DFT results

Within hybrid DFT (HSE06), P impurity on a mixed (Ge,Si) site at the interface between CoSi₂(001) and Si₀.₅Ge₀.₅(001) (1.62×10¹⁴ per cm²) (remark: an idealized interface; the same calculation in r2SCAN failed its lab check) is found to have an electron Schottky barrier height shift, doped minus undoped of -0.31 eV. oxygen on an interstitial interface site of a NiSi(101) film on Si(111) (1.95×10¹⁴ per cm²) was studied in DFT (r2SCAN) (remark: another sort of site lies lower; an idealized interface; this method failed its lab check), where its barrier height for electrons (Φ_B,n) equals 0.38 eV and its φ_B,p equals 0.40 eV. Within r²SCAN+rVV10, a CsCl-type NdCd (100)/hexagonal GaN (112̄0) junction is found to have a smallest cross-interface atomic separation of 2.27 Å and an interface dipole of -1.91 eV. the SrZrO₃/KTaO₃ heterojunction, (001) orientation, at the in-plane lattice constant of CaZrO₃ was studied in a dielectric-dependent hybrid+SOC (remark: this method failed a lab check: barrier for electrons), where its conduction-band offset (KTaO₃ minus SrZrO₃) equals -1.815 eV. O in an interstitial site at the interface of a CoSi₂(001) film with a Si₀.₅Ge₀.₅(001) substrate (1.62×10¹⁴ per cm²) was studied in hybrid DFT (HSE06) (remark: the contact is strongly strained; an idealized interface; the same calculation in r2SCAN failed its lab check), where its interfacial segregation energy relative to bulk Si₀.₅Ge₀.₅ equals -0.11 eV, its interfacial segregation energy relative to bulk CoSi₂ equals -1.15 eV and its dopant energy in bulk CoSi₂ relative to bulk Si₀.₅Ge₀.₅ equals 1.04 eV. Within r²SCAN+rVV10, Im-3m V(110) on Ia-3 Dy2O3(110) (remark: this method failed a lab check: work of separation) is found to have a work of separation of 1.78 J/m2. Within r²SCAN+rVV10, Sb (0001) on IrO₂ (100) is found to have an equilibrium interface separation d_eq of 1.08 Å. Within r²SCAN+rVV10, a tetragonal ZrO₂ (101)/graphene junction (remark: this method missed its lab check) is found to have a bulk static dielectric constant of the film material along the film normal of 49.9 and an electronic contribution to the film material's bulk dielectric constant along the normal of 5.11. the cubic SrO (100)/cubic C (100) heterojunction was studied in r²SCAN+rVV10 with HSE06 band edges, where its valence-band offset (SrO minus C) equals 0.64 eV and its conduction-band offset (SrO minus C) equals 0.11 eV. a cubic VH₂ (111)/cubic HfO₂ (111) Schottky contact was studied in r²SCAN+rVV10 with HSE06 band edges (remark: this method failed a lab check: a barrier's change between two metals on one substrate), where its n-type barrier height equals 1.61 eV and its p-type barrier height equals 3.82 eV. Within r²SCAN with HSE06 band edges, ZrB12 on AlN(000-1) (remark: this method failed its lab check) is found to have an n-type barrier height of 1.56 eV and a p-type barrier height of 4.04 eV. Within r²SCAN+rVV10 with HSE06 band edges, the hexagonal BaNiO₃ (112̄0)/rock-salt NaH (100) heterojunction is found to have a valence-band offset (BaNiO₃ minus NaH) of -1.71 eV and a conduction-band offset (BaNiO₃ minus NaH) of -3.41 eV.